At the DFT (r2SCAN) level, TiTa3B8 (space group P6/mmm, hexagonal) shows a unscreened plasma energy of free electrons of 7.38 eV, a least unscreened plasma energy over polarisations of 6.92 eV, a lowest plasmon of 23.81 eV, a plasmonic quality −ε1/ε2 at 633 nm of 0.59, a sunlight absorbed by an opaque piece of 28 % and a daylight through a 10 nm film of 25 %.